DFT results

formula	space group	case	method	remark	result
monoclinic InRh₂Y₂	C2/m, no. 12	La(Y) defect, 1 out of 12	AM05	doubtful: it includes the strain energy of another functional's geometry	substitution energy 0.4 eV
orthorhombic InAgTeS	I2₁2₁2₁, no. 24	-	PET-MAD-S 1.6 (machine-learned potential)	-	highest Gamma-point phonon wavenumber of the calculated cell 286.8 cm-1; ΔH_mix relative to AgInTe₂ (I-42d) and AgInS₂ (I-42d) 24.40 meV/atom